Calculated properties

Within DFT (LDA), Sc<sub>6</sub>InBi<sub>2</sub>S<sub>3</sub> (space group C2/m) (remark: doubtful: it includes the strain energy of another functional's geometry) is found to have an enthalpy of formation of -1.35 eV/atom.
Within MACE-MPA-0 (machine-learned potential), RbBaBi (space group P6<sub>3</sub>/mmc) is found to have an enthalpy of formation of -0.69 eV/atom.
YAgS2 (space group P-421m) was studied in hybrid DFT (HSE06), where its enthalpy of formation equals -1.55 eV/atom.
Within PET-OMat-S (machine-learned potential), Ti<sub>6</sub>ZnSi (space group P-6m2) is found to have an enthalpy of formation of -0.31 eV/atom.
Ti<sub>2</sub>GeC MAX phase (space group P6<sub>3</sub>/mmc) was studied in r2SCAN+SOC, where its enthalpy of formation equals -0.93 eV/atom.
chalcopyrite ZnGeSb<sub>2</sub> was studied in MS-PBEl, where its enthalpy of formation equals 0.01 eV/atom.
Within r2SCAN+rVV10, BaZrN<sub>2</sub> (space group R-3m) (remark: doubtful: it includes the strain energy of another functional's geometry) is found to have an enthalpy of formation of -1.48 eV/atom.
Within hybrid DFT (HSE06), TaVAu<sub>10</sub> (space group Imm2) (remark: not the ground state; doubtful) is found to have an enthalpy of formation of -0.06 eV/atom.
NiZnTe (space group F-43m) was studied in WC, where its enthalpy of formation equals -0.22 eV/atom.
Within DFT (PBEsol), ZnIn2PbCl6 (space group R3) is found to have an enthalpy of formation of -0.98 eV/atom.
Cs<sub>2</sub>NaGaBr<sub>6</sub> (space group Fm-3m) was studied in DFT (r2SCAN), where its enthalpy of formation equals -1.68 eV/atom.
Within DFT (r2SCAN), ordered MgP<sub>0.5</sub>As<sub>1.5</sub> (space group Cmc2<sub>1</sub>) is found to have an enthalpy of formation of -0.34 eV/atom.
Within DFT (PBEsol), RbGaPH (space group P3m1) is found to have an enthalpy of formation of -0.38 eV/atom.
Within PET-OMat-S (machine-learned potential), LuAgZn<sub>2</sub> (space group Fm-3m) is found to have an enthalpy of formation of -0.25 eV/atom.
Within DFT (PBEsol), SnPbS<sub>4</sub> (space group P2<sub>1</sub>/c) is found to have an enthalpy of formation of -0.27 eV/atom.
Within SCAN+rVV10, Cd<sub>2</sub>HgS<sub>3</sub> (space group P6<sub>3</sub>mc) (remark: doubtful: it includes the strain energy of another functional's geometry) is found to have an enthalpy of formation of -0.58 eV/atom.